Compound & Space group & Method & Highest zone-centre vibrational frequency including the LO shift [cm-1] \\
\hline
Gd$_{2}$HfMgO$_{6}$ & Ibca & r²SCAN, with HSE06's ε∞ & 671 \\
Mg$_{12}$TcTe$_{16}$Zn$_{3}$ & I-43m & r²SCAN+rVV10, with HSE06's ε∞ & 294 \\
Al$_{4}$GdNd$_{3}$O$_{12}$ & Pm & r²SCAN, with HSE06's ε∞ & 768 \\